Simulation summary

formula  case  functional  remark  E_TS − E(separately adsorbed products) [eV]
dissociation of adsorbed HCHO into adsorbed HCO and H on CH3-precovered Ru(0001) (5.9 CH3 per nm²)  slab area 1.02 × 10⁻¹⁴ cm² per cell  rev-vdW-DF2  this method missed its lab check on clean surfaces' barriers; an adsorbed state may be short-lived  0.66
the reaction CH3OH* → CH2OH* + H* on Mo(110) precovered with 5.3 Cl per nm²  1.12 nm² cell  r²SCAN+rVV10//rev-vdW-DF2  the same calculation in rev-vdW-DF2 missed its lab check on clean surfaces' barriers; the layer rearranges into a higher form than its reference, and a lower one may exist; the barrier may be too high, as the path starts above the reactants' lowest state  1.01